Calculated properties

Task: estimate the DFT (r2SCAN) result for Mg$_8$PtAu$_2$ (C2/m).
Answer: density of states at the Fermi level with spin-orbit coupling 0.34 per eV per atom

Q: What does DFT (r2SCAN) give for Ca$_2$Au$_7$Ge$_2$ (C2/m)?
A: The density of states at the Fermi level with spin-orbit coupling is 0.36 per eV per atom.

Task: estimate the r2SCAN+rVV10 result for Li$_2$SbBr$_6$ (Pnnm).
Answer: density of states at the Fermi level with spin-orbit coupling 0.21 per eV per atom

Q: What does DFT (r2SCAN) give for Ca$_2$In$_5$Bi (Pbam)?
A: The density of states at the Fermi level with spin-orbit coupling is 0.44 per eV per atom.

Q: What does DFT (r2SCAN) give for AgIn$_4$Sn (Fddd)?
A: The density of states at the Fermi level with spin-orbit coupling is 0.42 per eV per atom.

Task: estimate the DFT (r2SCAN) result for Sr$_2$Au$_3$GaGe$_4$ (P$\bar{4}$m2).
Answer: density of states at the Fermi level with spin-orbit coupling 0.24 per eV per atom

Task: estimate the DFT (r2SCAN) result for HfTi3Bi2 (C2/m).
Answer: density of states at the Fermi level with spin-orbit coupling 0.52 per eV per atom

Task: estimate the r2SCAN+rVV10 result for Li$_3$Sr$_2$HgSb$_4$ (P$\bar{4}$m2).
Answer: density of states at the Fermi level with spin-orbit coupling 0.08 per eV per atom

Task: estimate the DFT (r2SCAN) result for Hf$_4$AuZnC$_2$ (P$\bar{6}$m2).
Answer: density of states at the Fermi level with spin-orbit coupling 0.51 per eV per atom

Q: What does r2SCAN+rVV10 give for AuTe₂Br (Cm)?
A: The density of states at the Fermi level with spin-orbit coupling is 0.08 per eV per atom.

Task: estimate the DFT (r2SCAN) result for Pt2FeGe (Fmmm).
Answer: density of states at the Fermi level with spin-orbit coupling 0.32 per eV per atom

Q: What does DFT (r2SCAN) give for LaPtSn$_2$ (Immm)?
A: The density of states at the Fermi level with spin-orbit coupling is 0.36 per eV per atom.

Task: estimate the DFT (r2SCAN) result for HfRh6Si4 (P-6m2).
Answer: density of states at the Fermi level with spin-orbit coupling 0.33 per eV per atom and cohesive energy with SOC 6.04 eV atom⁻¹

Task: estimate the DFT (r2SCAN) result for CaAu$_6$In$_5$ (C2/m).
Answer: density of states at the Fermi level with spin-orbit coupling 0.39 per eV per atom

Q: What does r2SCAN+rVV10 give for Rb$_3$MgPa$_3$S$_8$ (R$\bar{3}$m)?
A: The density of states at the Fermi level with spin-orbit coupling is 0.63 per eV per atom.

Task: estimate the DFT (r2SCAN) result for ScZrAu$_4$ (P4/mmm).
Answer: density of states at the Fermi level with spin-orbit coupling 0.28 per eV per atom